Calculated properties

We ran MACE-MPA-0 (machine-learned potential) on WTaN₂ (112̄0) (space group #156) (7.6 Å film) and found that its surface energy is 1.03 J m-2.
When the (110) surface of Ti2CrN3 (space group I4/mmm) (4.2 Å film) is calculated with LDA (remark: doubtful: it includes the strain energy of another functional's geometry), the surface energy is 1.80 J m-2.
When the (10-10) surface of HfTa2C3 (space group P-3m1) (11.0 Å film) is calculated with MACE-MPA-0 (machine-learned potential), the surface energy is 3.39 J m-2.
When WNbTaC₃ (0 1 0) (space group #44) (4.4 Å film) is calculated with PBE, the surface energy is 1.44 J m-2.